- diffusion of the pair of substitutional Mg and a vacancy on Si sites along the coincidence interface of tetragonal MoSi2(110) with Ti-terminated TiN(111), 4:9 supercell match, relative rotation 0.1°, with the strain (0.9% and 0.6%) applied to TiN: DFT-PBEsol (remark: the same calculation in r2SCAN missed its lab check; an idealized interface; may be too low, as the bulk's cell is small) migration barrier in the easiest direction minus the bulk's, plus the segregation energy -0.11 eV
- diffusion of the Si vacancy along the (114)[1-10] symmetric tilt grain boundary in C11b WSi2: RPBE (remark: not checked against measurements) migration barrier in the easiest direction minus the bulk's, plus the segregation energy -1.72 eV